DFT results

| Formula | Case | Method | Remark | Adsorption energy prior to reaction, negative for binding [eV] | Reaction energy ΔE, separated reactants → separated products [eV] | Reaction energy from separated reactants to adsorbed products, before desorption [eV] | E_des of the gaseous product [eV] |
|---|---|---|---|---|---|---|---|
| hydrogen-terminated Si(110) surface | reaction AsH3(g) + H* → AsH2* + H2(g) (exchange with a surface group; the two bonds swap partners) at a surface Si atom, slab model with a 1.25 nm² lateral cell | ωB97M-V//r2SCAN+rVV10 with a CCSD(T) cluster correction | not checked against measurements | -0.18 | -0.35 | -0.41 | 0.06 |